B2GP-PLYP-D3(BJ)//ωB97X-D3(BJ) gives the gas-phase dissociative ionization e⁻ + Fe(C4H6) → Fe⁺ + 1,3-C4H6 + 2 e⁻ (ligand: butadiene) (remark: not checked against measurements; a ground state's spin is unsure) a thermochemical threshold energy at 0 K of 8.43 eV.

r2SCAN-D4//ωB97X-D3(BJ) predicts that the gas-phase silylation Cu(Me-amd) + SiH4 → Cu(SiH3) + HMe-amd (HMe-amd: N,N'-dimethylacetamidine, Me-amd: N,N'-dimethylacetamidinate) (remark: not checked against measurements) has a reaction enthalpy at 298 K of -19.0 kJ/mol.